{"compound": "B-Ta₂O₅", "space_group": "C2/c, no. 15", "system": "+4.5% shear deformation between [001] and [010]", "method": "PBEsol", "remark": "doubtful", "average electron effective mass [m0]": 1.18}
{"compound": "Ba₂SI₂", "space_group": "Ibam, no. 72", "method": "PBE", "average electron effective mass [m0]": 0.61}
{"compound": "cotunnite-type CaH₂", "method": "optB88-vdW", "average electron effective mass [m0]": 0.76}
{"compound": "pyrophanite (MnTiO₃)", "space_group": "R3̄, no. 148", "method": "PBEsol", "average electron effective mass [m0]": 2.26}